Calculated properties

PBE predicts that BaWIr5B2 (No. 123) has a magnetic moment of 0.00 μB/atom.

r2SCAN predicts that USi (No. 74) has a magnetic moment of 0.00 μB/atom.

r2SCAN predicts that CsLi2F3 (Cmc21) has a magnetic moment of 0.00 μB/atom.

PBE gives Cs5K5Te2Se3 (I-4m2) a magnetic moment of 0.00 μB/atom.